First-principles data

MgSn2VO6 (R3) / r²SCAN+U / density ρ 5.88 g cm⁻³ / decomposition energy ΔE<sub>d</sub> (compound minus competing phases) 89 meV/atom